{"compound": "amorphous phase of ZrO2", "system": "reaction Zr-O + H2S → Zr-SH + H-O of one molecule with one Zr-O bond, at one 1.96 Å bond picked for a low product, with the attacked Zr bonded to 6 O, and the leaving O to 2 Zr at an angle of 146° to the bond, at the transition state", "method": "r²SCAN+rVV10", "remark": "a learned potential made the glass; other bonds change too", "Bader charge of the attacked Zr [e]": 2.60, "Bader charge of the leaving O [e]": -1.32, "Bader charge of the molecule's S [e]": -0.42, "Bader charge of the transferred H [e]": 0.26}
{"compound": "amorphous phase of Zr2Al2O7", "system": "reaction Zr-O + H2 → Zr-H + H-O of one molecule with one Zr-O bond, at one 2.17 Å bond picked as typical, with the attacked Zr bonded to 7 O, and the leaving O to 1 Al and 2 Zr at angles of 97° and 107° to the bond, in the product", "method": "r²SCAN+rVV10", "remark": "a learned potential made the glass; other bonds change too; the attacked bond doesn't fully break", "Bader charge of the attacked Zr [e]": 2.58, "Bader charge of the leaving O [e]": -1.42, "Bader charge of the molecule's attacking H [e]": -0.61, "Bader charge of the transferred H [e]": 0.64}